First-principles data

- polar orthorhombic (Pca21) Hf0.5Zr0.5O2 with Y on 18.8% of the cation sites and compensating vacancies on 4.69% of the O sites, stress-free, one quasi-random Hf13Zr13Y6O61 cell: r2SCAN+rVV10 (remark: the polar phase is strongly distorted; a more distorted form of the stress-free polar phase is lower) a 5.241 Å, unit-cell parameter b 5.123 Å, lattice constant c 5.127 Å
- Sr-doped polar orthorhombic ZrO2 (Pca2₁) with Sr on 6.25% of cation sites and charge-compensating vacancies on 3.12% of O sites, (001) film, -2% biaxial strain, one Zr30Sr2O62 SQS: DFT (LDA) (remark: not checked against measurements) a 5.129 Å, unit-cell parameter b 4.921 Å, lattice constant c 5.156 Å
- Tb-doped polar orthorhombic ZrO2 (Pca2₁) with Tb on 6.25% of cation sites and charge-compensating vacancies on 1.56% of O sites, zero stress, one Zr30Tb2O63 special quasirandom structure (SQS): DFT (r2SCAN) (remark: not checked against measurements) a 5.291 Å, unit-cell parameter b 5.097 Å, lattice constant c 5.135 Å
- polar Pca2₁ phase of Hf0.5Zr0.5O2 with 6.25 cat.% Ti, (001) film, -3% biaxial strain, one Hf15Zr15Ti2O64 SQS: DFT (r2SCAN) (remark: not checked against measurements) a 5.107 Å, unit-cell parameter b 4.880 Å, lattice constant c 5.161 Å
- perovskite SrTiO3 with 1 Zn and 2 Ta both substituting for Ti per 4 formula units, lowest-energy configuration found, zero stress, space group P-1, pseudocubic axes with a ≤ b ≤ c: DFT (LDA) (remark: not checked against measurements) lattice constant a 3.924 Å, b lattice parameter 3.925 Å, lattice parameter c 3.934 Å, volume per f.u. 60.59 Å³, average inter-octahedral bond angle at the shared anions 162.9 degrees, maximum angular distortion of the unit cell from 90° 0.2 degrees
- V3Co (Pm-3n): DFT (r2SCAN) lattice constant a 4.615 Å; vs experiment: a = 4.675 Å (cubic)
- TiO2 in the anatase structure with Ti-site substitution of 3 Si per 8 f.u., single stress-free SQS cell, P2, axes as in undistorted anatase, a ≤ b: DFT (PBEsol) (remark: not checked against measurements) lattice constant a 3.673 Å, b lattice parameter 3.673 Å, lattice parameter c 9.140 Å, volume per f.u. 30.83 Å³, maximum angular distortion of the unit cell from 90° 0.2 degrees
- the 180° domain wall on (11-20) in wurtzite Al0.667Gd0.333N, the armchair inversion boundary, one random arrangement of 240 sites: r2SCAN+rVV10 cell length a (monodomain) 3.362 Å, c_single-domain 5.193 Å
- polar orthorhombic (space group No. 29) ZrO2 co-substituted with La (3.12% of cation sites) and Gd (3.12% of cation sites) plus compensating O-site vacancies (1.56% of O sites), zero stress, one Zr30LaGdO63 special quasirandom structure (SQS): DFT (r2SCAN) (remark: not checked against measurements) a 5.306 Å, unit-cell parameter b 5.091 Å, lattice constant c 5.133 Å
- Al0.83Sc0.17N in the flat-layer P6_3/mmc-type hexagonal structure (planarity imposed), 16.7% of cation sites occupied by La, zero stress, one Al32Sc8La8N48 special quasirandom structure (SQS): r2SCAN+rVV10 (remark: not checked against measurements) a 3.519 Å, lattice constant c 4.535 Å
- cubic (B1) GaN with 6.25% Ca on the cation sublattice and 2.08% compensating vacancies on the N sublattice, zero stress, one Ga45Ca3N47 special quasirandom structure (SQS): DFT (LDA) (remark: not checked against measurements) a 4.265 Å
- polar orthorhombic (Pca21) HfO2, (101) film at 0% biaxial strain: DFT (PBEsol) (remark: not checked against measurements) a 5.228 Å, unit-cell parameter b 5.018 Å, lattice constant c 5.041 Å